[LAK on r2SCAN geometries] amorphous InGaZnO4 of low density (5.53 g/cm³), O atom (bonded to 1 In and 2 Ga; 2.53 Å from the defect) at interstitial H (charge +1; as a hydroxyl; nearest metals Zn at 2.3 Å, Zn at 2.4 Å, In at 2.5 Å, Ga at 2.7 Å and Ga at 3.4 Å) (remark: such values missed their lab check; a learned potential made the glass): quadrupole coupling C_Q of ¹⁷O = 4.29 MHz